Computed values

DFT (r2SCAN) run on ordered TiSe0.5S0.5 (Imm2, no. 44), (100) facet, t_film = 8.4 Å finished: work function φ = 3.77 eV
DFT (PBEsol) run on PtPd3Ni2Si3 (Amm2, no. 38), (010) facet, t_film = 10.6 Å finished: work function φ = 4.78 eV
DFT (PBE) run on NbSiC2 (P3m1, no. 156), (11-20) facet, t_film = 8.0 Å finished: work function φ = 3.99 eV
DFT (PBE) run on Au2In3Sn (R3m, no. 160), (11-20) facet, t_film = 7.0 Å finished: work function φ = 3.99 eV